At the DFT (r2SCAN) level, the (11-20) surface of YNi2In (space group R-3m) (4.4 Å film) shows a computed band gap of 0.00 eV.

According to hybrid DFT (HSE06), the (100) surface of Pd7In (space group I4/mmm) (5.9 Å film) has a computed band gap of 0.00 eV.

At the hybrid DFT (HSE06) level, the (001) surface of ScZrGe (space group P4/nmm) (22.5 Å film) shows a computed band gap of 0.00 eV.

At the hybrid DFT (HSE06) level, the (100) surface of Hf4ZrC5 (space group I4/m) (14.6 Å film) shows a computed band gap of 0.00 eV.

According to DFT-PBEsol, the (110) face of Nb1 Ru3 Ta2 (space group #123) (8.6 Å film) has a computed band gap of 0.00 eV.

According to HSE12+SOC, Ca2 O7 Ta2 (space group #12) has a computed band gap of 6.77 eV.

According to DFT (r2SCAN), a (100) thin film of Co3 Ni2 Pt4 (about 8 Å thick (on the ordered crystal's own axes), with Cu for the outermost Pt) has a computed band gap of 0.00 eV.

According to hybrid DFT (HSE06), the (110) face of Cd2 S1 Se2 Zn1 (space group #36) (18.6 Å film) has a computed band gap of 1.70 eV.

At the DFT (r2SCAN) level, Al2 Ca1 O5 Sr1 (space group #8) shows a computed band gap of 3.88 eV.

According to HISS, Co3 Fe4 Pd1 (space group #139) has a computed band gap of 0.00 eV.

At the HSE12s level, the (110) face of Au4 Ta1 (space group #139) (8.2 Å film) shows a computed band gap of 0.00 eV.

According to hybrid DFT (HSE06), a (0001) film of Fe2Co3 (about 10 Å thick ({111} on the underlying cubic axes)) (remark: not the ground state) has a computed band gap of 0.00 eV.